β-Si3N4, C-Al pair (C_N–Al_Si), charge +1, spin 1/2, on the N site with 3 Si at a mean 1.73 Å, about C1 symmetry, nucleus: Si with 4 N at 1.67 to 1.96 Å, 2.86 Å from the atom with the most spin / HSE06 (remark: the isotropic part lacks core polarization) / ²⁹Si a_iso: -29.0 MHz / anisotropic HF interaction constant b for ²⁹Si (defined by A∥ = a + 2b): -3.70 MHz
diamond cubic Si [Fd-3m], Au on Si's site next to interstitial H, charge -1, spin 1/2, about C1 symmetry, nucleus: Si with 4 Si at 2.36 to 2.37 Å, 5.95 Å from the atom with the most spin / r2SCAN on HSE06 geometries (remark: the isotropic part lacks core polarization) / ²⁹Si a_iso: -18.8 MHz / anisotropic HF interaction constant b for ²⁹Si (defined by A∥ = a + 2b): -3.78 MHz
low quartz (SiO2), N-B pair (N_O–B_Si), charge -1, spin 1/2, about C1 symmetry, nucleus: Si with 4 O at 1.58 to 1.63 Å, 3.71 Å from the atom with the most spin / HSE06 (remark: the isotropic part lacks core polarization) / ²⁹Si a_iso: -2.51 MHz / anisotropic HF interaction constant b for ²⁹Si (defined by A∥ = a + 2b): -0.54 MHz
4H-SiC [P63mc], Mg on Si's site next to interstitial H, 4H polytype, charge +1, spin 1, on the quasi-cubic site of Si, about Cs symmetry, nucleus: Si with 4 C at 1.86 to 1.88 Å, 1.86 Å from the atom with the most spin, mean of 2 alike / HSE06 (remark: the isotropic part lacks core polarization) / ²⁹Si a_iso: 12.3 MHz / anisotropic HF interaction constant b for ²⁹Si (defined by A∥ = a + 2b): -0.57 MHz